Computed values

We ran r2SCAN on Mo$_{11}$HfGe$_4$ (C2) (middle pair) and found that its closest separation of the Hf atom pair is 3.091 Å.